[DFT (LDA)] TbAl2 [Fd-3m]: density of states within about 0.4 eV of the Fermi level = 2.994 states/eV per atom, spin polarisation near the Fermi level = -82.62 %, largest spin moment on one atom = 5.926 μB
[mTASK] YAlGe [I4/mmm]: density of states within about 0.4 eV of the Fermi level = 0.320 states/eV per atom